DFT results

Task: estimate the HSE06 result for Pb2Sn6Se5S3 (Cm) (remark: doubtful: it includes the strain energy of another functional's geometry).
Answer: formation energy referenced to the Pm phases of PbSn3S4 and PbSn3Se4 6.335 meV per atom

Task: estimate the HSE06 result for Sn6Pb2Se7S (Cm, #8) (remark: doubtful: it includes the strain energy of another functional's geometry).
Answer: formation energy referenced to the Pm phases of PbSn3S4 and PbSn3Se4 1.650 meV per atom